Computed values

The (100) surface of Pt2Cu (Cmcm) (3.8 Å film) was studied in DFT (PBEsol), where its average DOS within approximately ±0.2 eV of the Fermi level equals 1.406 states/eV per atom.
Within DFT (r2SCAN), a silver-on-bismuth substitution in BiGaPt₅ (P4/mmm, No. 123) (substituted fraction x = 1/4) is found to have a lattice constant a of 3.933 angstrom, a c-axis lattice parameter of 7.814 angstrom, a mean dopant-site bond length (CN = 8) of 2.786 angstrom and a change in cell volume per atom of -1.106 %.
AlMg₃Ba₂Ge₄ (P4̄m2, No. 115) was studied in sX-LDA, where its average DOS within approximately ±0.4 eV of the Fermi level equals 0.192 states/eV per atom.
Within hybrid DFT (HSE06), a bismuth-on-germanium substitution in AlTa₄Ge (I422, No. 97) (substituted fraction x = 1/4) is found to have an energy of substitution of 3.54 eV.